Simulation summary

compound  case  functional  remark  result
Al-adatom (2 × 2) structure of the clean AlN(0001) surface  reaction Al(CH3)3(g) → Al(CH3)2* + CH3* (dissociative adsorption; Al(CH3)2 goes to the Al rest atom and CH3 to the Al adatom) at an adatom and the nearest rest atom (bare Al and bare Al), periodic cell with a 1.00 nm² cross section  HSE06-D3(BJ)//r2SCAN+rVV10  not checked against measurements  reaction energy ΔE_r with respect to the isolated reactants -2.88 eV
single Ru adatom at a type-A step edge (square microfacet) of Ru(0001) with every third edge atom replaced by Bi  -  RPBE  the adatom is metastable, as it's lower once it enters or rearranges the surface; functionals disagree on its spin; the added element's arrangement is assumed  step-foot site energy referenced to the terrace -1.020 eV
a bilayer of MoSSe (Se-Mo-S from the bottom) on MoSe2 sliding from AbA BcB to AbA CaC stacking  sites lettered from the bottom, anions in capitals, strained to a common lattice  rev-vdW-DF2  not checked against measurements; sensitive to the choice of valence shells  AbA CaC interlayer binding energy 22.41 meV/Å²; barrier to interlayer sliding (initial stacking AbA CaC) 16.70 meV per unit cell; interlayer sliding barrier per unit area starting from the AbA CaC configuration 1.815 meV/Å²; sliding barrier (out of AbA BcB stacking) 15.76 meV per unit cell; maximum interlayer shear stress τ_max (from AbA CaC stacking) 485 MPa
an O vacancy with added H near the interface of amorphous HfO2 on monolayer WSe2  2.0 Å into the amorphous HfO2 from interface 1  HISS  one site in one model; the passivant doesn't stay bonded at the defect; a nearby site is lower; a lower state of another sort isn't counted; includes a wider rearrangement of the stack; an unsure charge correction; the same calculation in HSE06 missed its lab check  CTL (+3/+1) referenced to the VBM of single-layer WSe2 0.96 eV
Σ3 (111) symmetric tilt grain boundary about the [1-10] axis in CsCl-type RuAl, with an interstitial O  segregant areal density 3.24 nm^-2  r2SCAN + Landauer transport  this method missed its lab check on pure metals' clean boundaries; may not be converged  excess specific resistance relative to the clean boundary -0.34 fΩ m²; specific resistance 1.16 fΩ m²; average probability of electron reflection 61.7 %; area-normalized Landauer conductance 0.5307 ×10¹⁵ S/m²
single Fe atom on a suspended 1T-PtSe2 monolayer containing a single Pt vacancy  at the highest point of the minimum-energy path through the sheet  r2SCAN+rVV10  -  z − z_mid, with z_mid the mid-plane of the sheet -1.08 Å; net atomic charge of Fe from Bader analysis 0.81 e; Fe magnetic moment (Hirshfeld) 3.21 μ_B; total magnetic moment 2 μ_B; shortest Fe-Se distance 2.33 Å; shortest Fe-Pt distance 2.54 Å
gaseous Cu(hfac)2(NMe3)  hfac: hexafluoroacetylacetonato  PBE0-D3(BJ)  -  shortest Cu-O distance, centre to ligand 1.940 Å; longest center-to-ligand Cu-O distance 2.186 Å; Cu-N bond distance, center to ligand 2.056 Å; IAO atomic charge at the Cu centre 1.29 e; Q_Bader of the central Cu 1.26 e
HfO2 (polar orthorhombic Pca2₁) doped with Nd on 6.25% of the cation sublattice and charge-balanced by vacancies on 1.56% of O sites  coherently strained (001) film, +2% biaxial, disorder represented by one Hf30Nd2O63 quasirandom cell, single ferroelectric domain, 1-axis long, 3-axis parallel to the fluorite-referenced polarization  LDA  not checked against measurements  d33,f along the film normal -6.06 pm/V